Simulation summary

TmPd2Si (Pnma) was studied in r2SCAN, where its volume equals 17.0 Å³/atom.